interstitial H near the interface of nitrided SiO2 on Si(110), 0.5 Å into the amorphous SiO2 from interface 1, bonded to 1 N at charge +1, bonded to 1 Si at charge -1 / TASK (remark: one site in one model; shallow levels aren't counted) / most stable defect charge state with the Fermi energy at the top of the silicon valence band: 1 e / defect charge state with the Fermi level at the Si conduction band edge: -1 e